Simulation summary

formula  space group  theory  remark  excess enthalpy over a mechanical mixture of Fd-3m NbCo₂ and Fd-3m NbIr₂ [meV atom⁻¹]
Nb2CoIr3  C2/m  DFT-r2SCAN  doubtful: the cell and its end members may not have kept one structure  -112.7